{"formula": "wurtzite aluminium nitride", "sg": "No. 186", "case": "Ti-on-Al substitution adjacent to a Ga-on-Al substitution, charge 0, spin 1/2, about C1 symmetry, nucleus: Al with 4 N at 1.86 to 1.90 Å, 3.17 Å from the atom with the most spin", "xc": "PBEsol on HSE06 geometries", "remark": "the isotropic part lacks core polarization", "²⁷Al Fermi contact coupling A_iso [MHz]": 18.8, "²⁷Al anisotropic hyperfine constant b (A∥ = a + 2b) [MHz]": 1.23}